Calculated properties

PW91 gives Ir3Ge7-type molybdenum antimonide (pressure: 1 GPa) (remark: doubtful) a density of states within about 0.4 eV of the Fermi level of 0.722 states/eV per atom.

PBEsol predicts that Ir3AuAlB7 (Pm) has a density of states within about 0.4 eV of the Fermi level of 0.258 states/eV per atom.

PW91 gives Ta$_3$Ti$_2$HfN$_6$ (No. 25) (-0.75% uniaxial deformation along [001]) a density of states within about 0.4 eV of the Fermi level of 0.416 states/eV per atom.

LDA (VWN) predicts that VMgPCl (No. 123) ((001) plane strained biaxially by -0.75%) (remark: doubtful) has a density of states within about 0.4 eV of the Fermi level of 0.742 states/eV per atom.

AM05 gives V$_4$MgCoO$_8$ (No. 216) (in the CoMgCr$_4$O$_8$ lattice) a density of states within about 0.4 eV of the Fermi level of 0.687 states/eV per atom, a spin polarisation near the Fermi level of -13.15 % and a largest spin moment on one atom of 2.170 μB.

LDA gives NbTaN$_2$ (No. 187) a density of states within about 0.4 eV of the Fermi level of 0.102 states/eV per atom.

LDA gives Sn$_4$InAu$_3$ (No. 164) a density of states within about 0.4 eV of the Fermi level of 0.401 states/eV per atom.

r2SCAN+D3(BJ)-ATM predicts that WNb$_3$O$_8$ (No. 12) ((001) plane strained biaxially by -2.25%) has a density of states within about 0.4 eV of the Fermi level of 0.400 states/eV per atom.